Simulation summary

Calculations on an S atom (in C2H5S; bonded to C, and to C of the surface) of reacted EtSH (split into C2H5S (on C) and H (on C)) on (2×1)-reconstructed bare diamond(100) surface with unbuckled dimers (areal coverage of 0.99 per square nanometer) with r²SCAN+rVV10 (remark: other products may be lower) yield a S–C bond length of 1.81 Å, a S–C bond length to the surface of 1.82 Å and a height h above the top non-H atom of the adsorbate-free slab of 1.7 Å.
With r²SCAN+rVV10, we obtain for an S atom (bonded to C, and to Hf of the surface) of intact adsorbed COS on HfO2(-111) (monoclinic, hydroxylated, 2.3 terminal OH nm⁻² + 2.3 bridging OH nm⁻²) (areal coverage of 0.76 per square nanometer) (remark: at best metastable, as a reacted form is lower) a S–C bond length of 1.68 Å, a S–Hf bond length to the surface of 2.78 Å and a height h above the top non-H atom of the adsorbate-free slab of 1.1 Å.